Computed values

At the HSE06 at r²SCAN's lattice level, As on Si's site next to C on O's site in alpha-quartz SiO2 (P3221) (charge 0, C1 symmetry, local vibrational mode: the highest of 2, mainly a stretch of O-C) (remark: its lab check passed, but had no case like this) shows a harmonic vibrational wavenumber of 1360 1/cm. According to DFT (PBEsol), the band of the umbrella of CH3 bonded to Al (2 modes per cell) at the reacting site after the step Si-H* + AlMe3 → Si-AlMe2* + CH4 on Si(100)-(2×1)-H phase with all dimers doubly occupied as H–Si–Si–H (computational cell 1.2 nm² in area) (remark: the product may have lower forms) has an intensity-weighted band center in the harmonic approximation of 1145 1/cm. According to RPBE at r²SCAN's lattice, a defect pair of phosphorus at the silicon position and phosphorus at the silicon position in beta-trisilicon tetranitride (P6₃/m, No. 176) (charge 0, Cs symmetry, local vibrational mode: the 3rd highest of 4, in a phonon gap) (remark: its lab check passed, but had no case like this) has a harmonic vibrational wavenumber of 810 1/cm. At the DFT (PBEsol) level, the band of the antisymmetric Al-F stretch of F bonded to two Al (mixed with the motion of the slab's own bonds; one mode per cell) on a-Al₂O₃ (7.2 F/nm²) (computational cell 1.1 nm² in area) (remark: such values missed their lab check in r2SCAN+rVV10; one small patch, and a learned potential made the glass; less sure, as it couples to atoms that were held) shows an ω_harm of 561 1/cm. At the rev-vdW-DF2 level, the band of the scissor of NH2 bonded to Al (6 modes per cell) at the reacting site before the step N-H* + MoO2Cl2 → N-MoO2Cl* + HCl on saturated AlN(101̄0) with one Al–NH₂ bond per topmost Al and one N–H bond per topmost N (computational cell 0.9 nm² in area) shows an intensity-weighted band center in the harmonic approximation of 1518 1/cm. According to ωB97X-D3(BJ), gaseous LaOF⁺ (doublet, cation of: fluorooxolanthanum) has a harm. freq. (mode 1/3, ascending) of 111 1/cm, a harm. freq. (mode 2/3, ascending) of 572 1/cm and a harm. freq. (mode 3/3, ascending) of 609 1/cm. At the RPBE at r²SCAN's lattice level, a defect pair of strontium at the hafnium position and sulfur at the oxygen position in baddeleyite-type hafnium dioxide (charge +4, at a 3-fold site of O, C1 symmetry, local vibrational mode: the 3rd highest of 3, mainly a stretch of O-S) (remark: its lab check passed, but had no case like this; may lie within the host's longitudinal optical band) shows a harmonic vibrational wavenumber of 831 1/cm. According to r2SCAN meta-GGA, Si on C's site next to interstitial H in 4H-SiC (P63mc) (4H polytype, charge -1, Cs symmetry, local vibrational mode: the 3rd highest of 3) has a harmonic vibrational wavenumber of 1348 1/cm and an ω_harm (defect H → D) of 1002 1/cm. According to DFT (PBEsol), interstitial C in diamond-cubic Ge (Fd-3m) (at the measured lattice, charge +1, C2v symmetry, local vibrational mode: the highest of 2, mainly a stretch of Ge-C) has a harmonic frequency calculated in the 64-atom host supercell with one k-point of 719 1/cm.